With PET-OMat-S (machine-learned potential), we obtain for AlZn2AuY4 (space group R-3m) an enthalpy of formation of -0.52 eV atom⁻¹.